DFT results

Task: estimate the DFT-PBEsol result for AsHf (space group Cmcm, #63).
Answer: mean atomic volume 18.8 Å3/atom

Q: What does DFT-r2SCAN give for the (010) facet of Ir2MnTe6 (space group C2/m, #12) (slab thickness = 7.9 Å)?
A: The WF is 4.91 eV.

Task: estimate the DFT-r2SCAN result for the (100) facet of CoGaGe (space group P4/nmm, #129) (slab thickness = 11.8 Å).
Answer: electronic density of states near the Fermi level (within about 0.2 eV) 0.431 states/eV per atom, near-EF spin polarization 10.83 % and largest single-site spin moment (m_max) 0.615 μ_B

Task: estimate the DFT-PBEsol result for La-site Zr (8-fold site) in La5Mg4Sr (space group P4/mmm, #123) (1 of 20 replaced).
Answer: electronic density of states near the Fermi level (within about 0.4 eV) 1.146 states/eV per atom